Simulation summary

Q: What does DFT (PBE) give for the (100) facet of CaAg$_{2}$P$_{2}$ (calcium silver phosphide) (space group I4/mmm, #139) (thickness t = 8.4 Å)?
A: The E$_{vac}$ − E$_{F}$ is 3.67 eV.

Q: What does revPBE give for the (010) facet of TiMoGe$_{2}$ (titanium molybdenum germanide) (space group P$\bar{6}$m2, #187) (thickness t = 9.1 Å)?
A: The E$_{vac}$ − E$_{F}$ is 3.84 eV.

Task: estimate the PBE+D3(BJ) result for a (110) film of Cu (about 11 Å thick, with Sb for the outermost Cu).
Answer: E$_{vac}$ − E$_{F}$ 3.96 eV

Task: estimate the DFT (r2SCAN) result for the (11$\bar{2}$0) Al$_{2}$InBSb$_{4}$ surface (space group R3m, #160) (thickness t = 6.3 Å).
Answer: E$_{vac}$ − E$_{F}$ 4.57 eV